First-principles data

Within r2SCAN meta-GGA, yttrium indium nitride (YIn2N3) (space group Cmc2_1) is found to have a cohesive energy of 4.51 eV/atom.

Within r2SCAN meta-GGA, NaAgAs2S4 (space group P1) is found to have a cohesive energy of 3.11 eV/atom.

tungsten tetrachloride (WCl4) (space group P2/c) was studied in r²SCAN+rVV10, where its cohesive energy equals 3.77 eV/atom. When WCl4 (C2/m) is measured, the cohesive energy is 3.76 eV per atom (heats of formation).

Within r2SCAN meta-GGA, Zr2PtAl3 (space group R-3m) is found to have a cohesive energy of 5.53 eV/atom.

Within GGA-PBE, B2 LuIr (space group Pm-3m) is found to have a cohesive energy of 6.64 eV/atom.

barium magnesium iron oxide (Ba2MgFeO6) (space group Fm-3m) was studied in r2SCAN meta-GGA, where its cohesive energy equals 5.03 eV/atom.

Within r2SCAN meta-GGA, ZnAlPSe (space group Pmc2_1) is found to have a cohesive energy of 3.49 eV/atom.

Within r2SCAN meta-GGA, MnVO3 (space group Pna21) is found to have a cohesive energy of 5.62 eV/atom and a DOS at the Fermi level of 0.154 per eV per atom.